First-principles data

We ran RPBE//rev-vdW-DF2 on the reaction H2O* + O* → 2 OH* on Mo(110) precovered with 10.7 O per nm² (in-plane cell area 1.12 nm²) (remark: the layer rearranges into a lower form than its reference; the layer has a lower arrangement that the search missed) and found that its activation energy Ea (reference: reactants adsorbed separately) is 0.50 eV.
We ran r2SCAN+rVV10//rev-vdW-DF2 on TiHCl3* + H* → TiCl3* + H2* over the Al-terminated γ-TiAl (110) surface (remark: the same calculation in rev-vdW-DF2 missed its lab check; the saddle is only one stage's, and another may be higher; DFT didn't follow the whole path; the slab's lower magnetic state isn't used) and found that its activation energy Ea (reference: reactants adsorbed separately) is 1.54 eV.
We ran RPBE//rev-vdW-DF2 on the reaction Ru(EtCp)* + O* → Ru(cyclo[C(CHCH3)CHCHCHCH])* + OH* on Ru(10-11) (remark: the barrier may be too low, as DFT didn't follow the whole path) and found that its activation energy Ea (reference: reactants adsorbed separately) is 1.43 eV.
We ran RPBE//rev-vdW-DF2 on the elementary step RhH(PF3)4* + H* → Rh(PF3)4* + H2* on Al/Rh-terminated RhAl(110) (remark: the barrier may be too low, as DFT didn't follow the whole path) and found that its activation energy Ea (reference: reactants adsorbed separately) is 0.86 eV.
When the reaction MoCp2* + H* → Mo(Cp)* + CpH* on Si-terminated Mo3Si(110) is calculated with optB88-vdW//rev-vdW-DF2 (remark: the same calculation in rev-vdW-DF2 missed its lab check; the saddle is only one stage's, and another may be higher; DFT didn't follow the whole path), the activation energy Ea (reference: reactants adsorbed separately) is 0.58 eV.
When the surface reaction Ta(CH3)3Cl2(ads) + AlI2(ads) → Ta(CH3)3Cl(ads) + AlClI2(ads) on Al-terminated Al3Ta(110) is calculated with rev-vdW-DF2 (remark: this method missed its lab check; an adsorbed state has a lower form, perhaps behind a barrier; only an estimate, as no saddle converged), the activation energy Ea (reference: reactants adsorbed separately) is 0.33 eV.
When the surface step TaCl2* + H* ⟶ TaCl* + HCl* on TaSi2(10-12) terminated by Si is calculated with RPBE//rev-vdW-DF2, the activation energy Ea (reference: reactants adsorbed separately) is 1.34 eV.
When the elementary step Rh(CH2CHCH2)2* + O* → Rh(CH2CHCH2)(CH2CHCH)* + OH* on Rh(111) is calculated with RPBE//rev-vdW-DF2, the activation energy Ea (reference: reactants adsorbed separately) is 1.52 eV.
When the MoNF2(a) + H(a) → MoNF(a) + HF(a) step on a β-Mo2N(001) slab with both Mo and N in the terminating layer is calculated with optB88-vdW//rev-vdW-DF2 (remark: the same calculation in rev-vdW-DF2 missed its lab check), the activation energy Ea (reference: reactants adsorbed separately) is 1.83 eV.
We ran r2SCAN+rVV10//rev-vdW-DF2 on the reaction Ir(MeCp)(chd)* + O* → Ir(MeCp)* + cyclo[CH(O)CHCH2CH2CHCH]* on Ir(111) precovered with 7.4 O per nm² (1.61 nm² cell, chd: 1,3-cyclohexadiene) (remark: the same calculation in rev-vdW-DF2 missed its lab check on clean surfaces' barriers; an adsorbed state may be short-lived; the path may rise further; only an estimate, as no saddle converged) and found that its activation energy Ea (reference: reactants adsorbed separately) is 1.37 eV.
We ran optB88-vdW//rev-vdW-DF2 on the reaction Sc(Me-amd)* + H* → Sc* + HMe-amd* on Al/Sc-terminated Al3Sc(111) (HMe-amd: N,N'-dimethylacetamidine, Me-amd: N,N'-dimethylacetamidinate) (remark: the same calculation in rev-vdW-DF2 missed its lab check; the saddle is only one stage's, and another may be higher; the barrier may be too low, as DFT didn't follow the whole path; DFT didn't follow the whole path) and found that its activation energy Ea (reference: reactants adsorbed separately) is 2.40 eV.
When the surface reaction Al(N(CH3)2)3(ads) + CuI(ads) → Al(N(CH3)2)3I(ads) + Cu(ads) on θ-CuAl2(001) with Al termination is calculated with r2SCAN+rVV10//rev-vdW-DF2 (remark: the same calculation in rev-vdW-DF2 missed its lab check; the saddle is only one stage's, and another may be higher; DFT didn't follow the whole path), the activation energy Ea (reference: reactants adsorbed separately) is 1.52 eV.
We ran r2SCAN+rVV10//rev-vdW-DF2 on the reaction SiN(CH3)2* + H* → HN(CH3)2* + Si* on Si-terminated hexagonal MoSi2(10-11) (remark: the same calculation in rev-vdW-DF2 missed its lab check; the saddle is only one stage's, and another may be higher; DFT didn't follow the whole path) and found that its activation energy Ea (reference: reactants adsorbed separately) is 1.57 eV.
When the reaction Al(CH3)2Cl* + CoCl2* → Al(CH3)2Cl2* + CoCl* on the Al/Co-terminated CoAl(110) surface is calculated with r2SCAN+rVV10//rev-vdW-DF2 (remark: the same calculation in rev-vdW-DF2 missed its lab check; the energy of spin polarization is rev-vdW-DF2's; close to its periodic image, so may depend on the cell's size; may be too high, as its change with spin is borrowed; only an estimate, as no saddle converged; the slab's lower magnetic state isn't used), the activation energy Ea (reference: reactants adsorbed separately) is 0.40 eV.
We ran RPBE//rev-vdW-DF2 on the reaction NH3* + F* → NH2* + HF* on Cu(111) and found that its activation energy Ea (reference: reactants adsorbed separately) is 0.65 eV.
When H transfer from adsorbed NH3 to adsorbed acac, giving Hacac* + NH2*, on Co(0001) (Hacac: acetylacetone (enol), acac: acetylacetonate) is calculated with rev-vdW-DF2 (remark: this method missed its lab check), the activation energy Ea (reference: reactants adsorbed separately) is 1.02 eV.
When the reaction NH* + O* → OH* + N* on Ru/Si-terminated CsCl-type RuSi(110) is calculated with optB88-vdW//rev-vdW-DF2 (remark: the same calculation in rev-vdW-DF2 missed its lab check), the activation energy Ea (reference: reactants adsorbed separately) is 1.20 eV.
When the reaction TiCpCl3* + Si* → TiCpCl2* + SiCl* on Si-terminated C54-TiSi2(111) is calculated with rev-vdW-DF2 (remark: this method missed its lab check; the surface itself rearranges; the barrier may be too low, as DFT didn't follow the whole path; DFT didn't follow the whole path; the saddle is mainly another motion than the bond's breaking), the activation energy Ea (reference: reactants adsorbed separately) is 0.46 eV.
When HfCl2_ad + H_ad → HfCl_ad + HCl_ad on HfSi(210) (Si-terminated, b < c < a) is calculated with RPBE//rev-vdW-DF2 (remark: freeing the products takes more than this barrier; the saddle is mainly another motion than the bond's breaking; a reactant or product has no intact minimum), the activation energy Ea (reference: reactants adsorbed separately) is 2.59 eV.
We ran RPBE//rev-vdW-DF2 on the elementary step NH3* + F* → NH2* + HF* on Al/Ir-terminated IrAl(110) (remark: a lower minimum lies just before the saddle) and found that its activation energy Ea (reference: reactants adsorbed separately) is 1.25 eV.
We ran rev-vdW-DF2 on the reaction NH2* + NH* → NH3* + N* on Hf/N-terminated HfN(100) (remark: this method missed its lab check; the program warned about an electronic state; the top lies below the separated reactants or products) and found that its activation energy Ea (reference: reactants adsorbed separately) is 1.13 eV.